First-principles data

| Compound | Symmetry | Case | Theory | Result |
|---|---|---|---|---|
| PdSnSb2 | R3m | on the lattice of NiSnSb2 | DFT-PBEsol | density of electronic states g(E) within roughly 0.2 eV on either side of the Fermi level 0.496 states/eV per atom; avg. Fermi velocity vF 7.095 10⁵ m/s |
| CaCu5-type LaCu5 | P6/mmm | - | MS2 | density of electronic states g(E) within roughly 0.2 eV on either side of the Fermi level 0.648 states/eV per atom |
| WC-type WN | - | +0.8% biaxial strain in the (0001) plane | DFT-PBEsol | density of electronic states g(E) within roughly 0.2 eV on either side of the Fermi level 0.503 states/eV per atom; avg. Fermi velocity vF 7.149 10⁵ m/s; E(ε) − E(0) 2.537 meV/atom; average of the two in-plane principal stresses (tension taken as positive) 5.031 GPa |
| Ag3Sn4 | I4/mmm | - | DFT-r2SCAN | density of electronic states g(E) within roughly 0.2 eV on either side of the Fermi level 0.384 states/eV per atom |